Simulation summary

* tetragonal sodium thioantimonate: r²SCAN constant-volume specific heat (Cv, 298 K) 0.582 J/(g K)